Calculated properties

We ran r2SCAN on Sc₅Sb₂Te₂ (Cmce) and found that its bare plasma frequency ω_pl is 1.78 eV, its rms band velocity at the Fermi level is 1.85 ×10⁵ m/s, its interconnect figure of merit ρλ is 31.1 ×10⁻¹⁶ Ω m², its lowest Drude plasma frequency is 1.69 eV, its max. plasma freq. is 1.83 eV and its figure of merit ρλ along the optimal transport axis is 29.9 ×10⁻¹⁶ Ω m². When La₃In₄Ge (I4/mcm) is calculated with r2SCAN, the bare plasma frequency ω_pl is 2.22 eV, the rms band velocity at the Fermi level is 2.70 ×10⁵ m/s, the interconnect figure of merit ρλ is 30.8 ×10⁻¹⁶ Ω m², the lowest Drude plasma frequency is 2.21 eV, the max. plasma freq. is 2.24 eV and the figure of merit ρλ along the optimal transport axis is 29.4 ×10⁻¹⁶ Ω m². When La₆Au₂CN (P2₁/c) is calculated with r2SCAN, the bare plasma frequency ω_pl is 2.58 eV, the rms band velocity at the Fermi level is 2.95 ×10⁵ m/s, the interconnect figure of merit ρλ is 23.3 ×10⁻¹⁶ Ω m², the lowest Drude plasma frequency is 2.28 eV, the max. plasma freq. is 2.92 eV and the figure of merit ρλ along the optimal transport axis is 19.3 ×10⁻¹⁶ Ω m². We ran r2SCAN on Sc₂MnRh₉ (P4/mmm) and found that its bare plasma frequency ω_pl is 3.88 eV, its rms band velocity at the Fermi level is 3.30 ×10⁵ m/s, its interconnect figure of merit ρλ is 12.4 ×10⁻¹⁶ Ω m², its lowest Drude plasma frequency is 3.71 eV, its max. plasma freq. is 3.96 eV and its figure of merit ρλ along the optimal transport axis is 12.1 ×10⁻¹⁶ Ω m².